Calculated properties

Formula, Case, Method, Remark, Result
"(Sc_Ga, V_N) defect pair at the 180° domain wall parallel to (21-30) in hexagonal wurtzite GaN", "IDB* structure, kink-kink separation 2.5 cells, kink-mediated wall motion using the existing kinks, charge q = +1, defect at (0.333, 0.667, 0) + (0.333, 0.667, -0.5) in nonpolar-parent fractional coordinates, areal density 1/(87 Å²) on the wall", PBEsol on r2SCAN+rVV10 geometries, "not checked against measurements; uncorrected for its images' field, which can attract the wall", "domain-wall step barrier through the defect, easier direction 0.523 eV; energy barrier for the DW to step through the point defect, hard direction of motion 0.525 eV; highest overall energy barrier for domain-wall motion past the defect in the easier direction 1.505 eV; Ea for domain-wall motion past the defect (overall, hard direction) 1.533 eV"
am-In2O3, "O atom (bonded to 4 In; 2.75 Å from the defect) at interstitial H (charge -1; as H on metal; nearest metals In at 1.8 Å, In at 1.9 Å, In at 2.8 Å, In at 2.9 Å and In at 3.5 Å)", LAK on r2SCAN geometries, such values missed their lab check; a learned potential made the glass; usually not the lowest form at this charge, ¹⁷O quadrupole coupling constant (C_Q) -1.32 MHz